DFT results

Cs$_{5}$F$_{4}$Cl (C2/m, No. 12) by LDA (remark: doubtful) => conduction-band effective mass 0.37 mₑ